First-principles data

formula & space group & system & theory & result \\
\hline
NaBi2TaO6 & R3 & R3 order with 50% unlike pairs & DFT-HSE06 & density ρ 8.316 g/cm^3; ⟨d_NN⟩ 2.092 angstrom; unit-cell parameter a 5.807 angstrom; unit-cell parameter c 29.45 angstrom \\
CsLaTi2O6 & P4/mmm, No. 123 & - & DFT-r2SCAN & density ρ 6.091 g/cm^3; ⟨d_NN⟩ 2.141 angstrom; unit-cell parameter a 4.003 angstrom; unit-cell parameter c 7.885 angstrom; ⟨d_NN⟩ (Ti site, 6-fold coordination) 2.001 angstrom \\